DFT results

crystal; space group; theory; volume per atom [Å3/atom]
Hf1 Mg1 Pt2 Sb2; I-42d; DFT-r2SCAN; 21.1